DD-RSH-CAM run on ZnY2O4 [C2/m], oxygen vacancy (VO), crystallographic site 4i, (x, y, z) = (0.08, 0, 0.65) (remark: further charges may be stable) finished: transition level above valence band (+2/+1) = 4.67 eV, transition level below conduction band (+2/+1) = 1.36 eV, transition level above valence band (+1/0) = 5.34 eV, transition level below conduction band (+1/0) = 0.69 eV
hybrid DFT (HSE06) run on ordered Hf0.5Zr0.5O2 [Pc], fluorine-silicon pair (FO–SiHf), ordered arrangement of the alloy atoms (remark: some electrons of F_O–Si_Hf(-5) may be the host's own; F_O–Si_Hf(-5) may not be converged; shallow levels aren't counted) finished: lowest stable charge = -5 e
r²SCAN with HSE06 band edges run on ordered Cd0.125Zn0.875Se [F-43m], zinc on the cadmium site (ZnCd), defect formation energy minimized over growth conditions (remark: Its formation energy is below zero at every Fermi level, so either the crystal takes up this defect in bulk, or a competing phase that would limit it isn't listed) finished: formation energy with Fermi level in mid gap = -0.24 eV
RPA+ on HSE06's orbitals run on rutile titanium dioxide, boron diffusing interstitially, triply positive (remark: this method missed its lab check) finished: migration barrier (along [0 0 1]) = 0.73 eV
r²SCAN+rVV10 with HSE06 band edges run on RbCs2Ge2Br7 [C2/m], barium incorporated on the rubidium sublattice (BaRb) finished: transition level above valence band (+1/0) = 1.76 eV, transition level below conduction band (+1/0) = 0.01 eV
r²SCAN with HSE06 band edges run on forsterite (magnesium orthosilicate), lithium incorporated on the magnesium sublattice (LiMg), 4a site at x = 0, y = 0, z = 0, growth conditions giving the lowest defect formation energy (remark: further charges may be stable) finished: formation energy with Fermi level in mid gap = -0.06 eV
r²SCAN with HSE06 band edges run on BeMgSe2 [I-42d], magnesium interstitial (Mg_i) (remark: further charges may be stable) finished: unpaired electrons (charge +2) = 0.00, unpaired electrons (charge +1) = 1
DFT (r2SCAN) run on copper selenite (010) [P-1], O termination above O and Cu, from the bulk band edges finished: ionization energy = 6.31 eV
DFT (r2SCAN) run on Ca2InGaN2 [P4mm], (001) surface, ending in Ga over N and, on the other side, ending in In over N finished: mean surface energy = 1.12 J/m², mean tensile surface stress averaged over directions = 1.3 N/m
hybrid DFT (HSE06) run on hexagonal gallium nitride, arsenic-manganese pair (AsN–MnGa) finished: transition level above valence band (+2/+1) = 0.44 eV, transition level below conduction band (+2/+1) = 2.75 eV, transition level above valence band (+1/0) = 1.10 eV, transition level below conduction band (+1/0) = 2.10 eV, transition level above valence band (0/-1) = 2.48 eV, transition level below conduction band (0/-1) = 0.71 eV
r²SCAN+rVV10 with HSE06 band edges run on Sr2YAlTe5 [Cmc21], Li on Sr's site, site 4a at 0 0.12 0.36 finished: zero phonon line (electron capture at charge 0) = 1.60 eV, relaxation energy (electron capture at charge 0) = 0.46 eV, mean phonon energy (electron capture at charge 0) = 22 meV, lower bound on the Huang Rhys factor (electron capture at charge 0) = 21.2, classical barrier to nonradiative capture (electron capture at charge 0) = 0.71 eV, emission peak if radiative (electron capture at charge 0) = 1.14 eV
r²SCAN+rVV10 run on MnK2P2S6 (010) [P2_1/c], K termination above S finished: calculated gap at face = 2.23 eV
hybrid DFT (HSE06) run on silver tetrachloroaurate (100) [C2/c], Cl termination above Cl and AgAu, from the bulk band edges finished: ionization energy = 7.66 eV
DFT (r2SCAN) run on LaInO3 [P63/mmc], (11-20) surface, ending in LaInO3 over LaInO3, from the bulk band edges finished: ionization energy = 5.61 eV
DFT (r2SCAN) run on ScAg2 [I4/mmm], (110) surface, ending in ScAg2 over ScAg2 finished: surface energy = 1.22 J/m²
DFT (r2SCAN) run on zinc-blende indium phosphide, iron diffusing interstitially, singly positive, unpaired electrons: 3 (remark: The search reached its limit of time before it had tried every likely hop, so a lower path is likelier than usual) finished: migration barrier (in all three dimensions) = 0.60 eV